Computed values

zinc blende cadmium telluride, osmium substitutional on cadmium, net magnetization 2 μB (q = 0), 3 μB (q = -1) by r²SCAN (remark: the spin is unsure; such barriers missed their lab check, and real ones can be far lower) => classical barrier to electron trapping by the defect in charge state 0, from configuration-coordinate curves 0.03 eV, Marcus electron-capture barrier, q = 0 0.03 eV, hole capture barrier from Marcus theory (initial charge state -1) 1.22 eV
cubic hafnium nitride (No. 225) by PBEsol on rescaled r²SCAN geometries => bulk DOS at the Fermi level 0.297 states/(eV atom)